{"compound": "Cl/W(110) with 7.1 Cl per nm² added to the bare surface", "system": "one impact of a neutral 25 eV Ar atom, incident along the normal, aimed at a point 0.1 Å from the highest atom, which is Cl, on a line that passes 0.08 Å from Cl 1.9 Å above the top and 1.30 Å from W 0.1 Å below the top, slab at 0 K", "method": "r2SCAN molecular dynamics", "remark": "not checked against measurements; one trajectory, not a mean", "number of original slab bonds still broken between the remaining atoms after relaxation": 7, "count of newly formed bonds among the remaining slab atoms after relaxation": 3}
{"compound": "p(2×1)-O/Mo(110) with O at 0.5 ML in 3-fold hollow sites", "system": "one impact of a neutral 15 eV Ar atom, incident along the normal, on a line that passes 0.97 Å from Mo 0.1 Å below the top and 1.70 Å from Mo at the top, slab at 0 K", "method": "r2SCAN molecular dynamics", "remark": "not checked against measurements; one trajectory, not a mean", "number of substrate bonds left broken": 0.00}